Formula; Space group; System; Theory; Result
HfZr4S3Se7; P3m1; +1% uniaxial strain along [11-20]; HSE06+D3(BJ); calculated bandgap 1.02 eV
orthorhombic CaHN; Pnma; -; PET-MAD-S 1.6 (machine-learned potential); average volume per atom 11.3 A^3/atom